First-principles data

At the BEEF-vdW level, Sn2Te5(010) (space group No. 12) (d_slab = 8.6 Å) shows a computed direct band gap of 0.755 eV. According to DFT-HSE06, BaScIrO6(11-20) (space group No. 149) (d_slab = 5.3 Å) has a computed direct band gap of 2.164 eV and a maximum local spin moment of 0.000 Bohr magnetons. According to DFT-HSE06, InGa4As4Sb (space group Cm) has a computed direct band gap of 0.693 eV. According to HISS+SOC, Al5P4Sb(100) (space group No. 82) (d_slab = 17.7 Å) has a computed direct band gap of 1.956 eV. According to DFT-PBEsol, K2Na2ThO4(001) (space group No. 12) (d_slab = 21.3 Å) has a computed direct band gap of 1.753 eV. At the HISS level, In5N2P3(010) (space group No. 8) (d_slab = 7.8 Å) shows a computed direct band gap of 1.960 eV. At the optB86b-vdW level, the (010) surface of SrZrO3 (space group C2/c) (10.0 Å film) shows a computed direct band gap of 2.734 eV. At the DFT-HSE06 level, PbSnS2(010) (space group No. 12) (d_slab = 6.2 Å) shows a computed direct band gap of 0.947 eV. According to DFT-HSE06, the (010) surface of GeSiO4 (space group Cmmm) (9.2 Å film) has a computed direct band gap of 4.141 eV. According to r²SCAN+rVV10, a sheet of Sn2PtS6 (space group R-3) (1 layer) has a computed direct band gap of 2.442 eV. At the DFT-PBEsol level, ZnAl4As4Se(11-20) (space group No. 160) (d_slab = 6.0 Å) shows a computed direct band gap of 0.354 eV. According to HISS+SOC, Cd4ZnS4Se(100) (space group No. 44) (d_slab = 8.1 Å) has a computed direct band gap of 2.855 eV. At the HISS level, RbLi2BiCl6(11-20) (space group No. 148) (d_slab = 9.9 Å) (remark: doubtful: the cell's symmetry or starting geometry may have kept it from a lower structure) shows a computed direct band gap of 4.817 eV. According to DFT-r2SCAN, Ag2SiSe3(100) (space group No. 36) (d_slab = 6.0 Å) has a computed direct band gap of 2.057 eV. At the DFT (LDA) level, SbSe2 (space group No. 12) shows a computed direct band gap of 0.752 eV. At the DFT-HSE06 level, a (001) surface slab of calcium hexafluorotitanate (~8 Å thick) shows a computed direct band gap of 7.039 eV. At the TASK level, hafnium(IV) nitride(11-20) (space group No. 166) (d_slab = 8.5 Å) shows a computed direct band gap of 1.968 eV. Experiment gives bulk Hf3N4 (cubic (c-Hf3N4), I-43d) a band gap of 1.8 eV. According to DFT-HSE06, In2Al3P5(100) (space group No. 5) (d_slab = 13.3 Å) has a computed direct band gap of 1.892 eV. At the DFT-HSE06 level, BaAgInP2(100) (space group No. 12) (d_slab = 12.9 Å) shows a computed direct band gap of 0.971 eV. At the PBE0@PBE level, SnSSe (space group P63mc) shows a computed direct band gap of 2.459 eV. According to HISS+SOC, TlCdAsBr6(11-20) (space group No. 149) (d_slab = 10.4 Å) has a computed direct band gap of 4.076 eV. According to HSE12s, gallium(II) iodide(100) (space group No. 5) (d_slab = 12.4 Å) has a computed direct band gap of 3.402 eV. At the BLYP level, ZrHgS2(11-20) (space group No. 166) (d_slab = 3.6 Å) shows a computed direct band gap of 0.754 eV. At the DFT-r2SCAN level, Pb4Se3Te(100) (space group No. 44) (d_slab = 6.2 Å) shows a computed direct band gap of 1.416 eV. At the DFT-PBEsol level, perovskite strontium hafnium sulfide(100) (d_slab = 10.6 Å) shows a computed direct band gap of 1.568 eV. At the DFT-PBEsol level, the (100) surface of CuSbSe (space group Pmn21) (3.8 Å film) shows a computed direct band gap of 0.641 eV. At the optB88-vdW level, SrScCuTe3(010) (space group No. 11) (d_slab = 10.5 Å) shows a computed direct band gap of 0.605 eV. At the DFT (LDA) level, a (11-20) surface slab of MgHgI2 (~8 Å thick, indexed on the ordered crystal's axes, outermost I replaced by Cl) shows a computed direct band gap of 1.884 eV. According to DFT-HSE06, AgInSTe(010) (space group No. 9) (d_slab = 13.0 Å) has a computed direct band gap of 1.850 eV. At the DFT-HSE06 level, ScGaN2(10-10) (space group No. 166) (d_slab = 3.6 Å) shows a computed direct band gap of 2.265 eV. At the DFT-HSE06 level, Pb3CdS2Se2(10-10) (space group No. 166) (d_slab = 3.6 Å) shows a computed direct band gap of 0.746 eV. At the TASK level, the (100) surface of GaAl4Sb5 (space group I-4m2) (8.7 Å film) shows a computed direct band gap of 1.682 eV. Experiment gives Al0.8Ga0.2Sb (alloy, F-43m) a band gap of 1.49 eV (300 K, cast ingot, p-type 8.6e17 to 2.8e18 cm-3, optical).